{"compound": "α-cristobalite SiO2(101) with 4.9 single silanols per nm²", "system": "band of the torsion of OH bonded to Si (one mode per cell) at the reacting site after the step O-H* + Mo(NtBu)2(NMe2)2 → O-Mo(NtBu)2(NMe2)* + HNMe2, 1.6 nm² cell", "method": "rev-vdW-DF2", "remark": "not checked against measurements; the product may have lower forms", "IR intensity per cell from the dynamic dipole normal to the surface [km/mol]": 2.5}